With PET-MAD-S 1.6 (machine-learned potential), we obtain for InCu2Au [#164] a G_Hill of 24.82 GPa, a modulus of elasticity (Hill average) of 68.98 GPa, an elastic tensor component C11 of 111.6 GPa, an elastic tensor component C12 of 86.44 GPa, an elastic tensor component C13 of 99.46 GPa and an elastic tensor component C33 of 185.6 GPa. With PET-OMat-S (machine-learned potential), we obtain for In2AgNi [#225] a G_Hill of 15.55 GPa, a modulus of elasticity (Hill average) of 43.81 GPa, an elastic tensor component C11 of 103.9 GPa, an elastic tensor component C12 of 63.41 GPa, an elastic tensor component C13 of 73.35 GPa and an elastic tensor component C33 of 93.90 GPa. With SevenNet-0 (machine-learned potential), we obtain for AuAg2In [P3m1] a G_Hill of 9.00 GPa, a modulus of elasticity (Hill average) of 25.92 GPa, an elastic tensor component C11 of 71.99 GPa, an elastic tensor component C12 of 63.66 GPa, an elastic tensor component C13 of 73.48 GPa and an elastic tensor component C33 of 128.0 GPa. With PBEsol, we obtain for ordered K2Te0.75Se0.25 [#221] a G_Hill of 7.38 GPa, a modulus of elasticity (Hill average) of 19.02 GPa, a largest normal-mode wavenumber at the simulation cell's Brillouin-zone center of 144.6 cm-1, an E_mix (ref. K2Te and K2Se, both Fm-3m) of 5.513 meV/atom, a VRH Poisson's ratio of 0.288 and a longitudinal wave velocity of the polycrystalline aggregate of 3.131 km s⁻¹.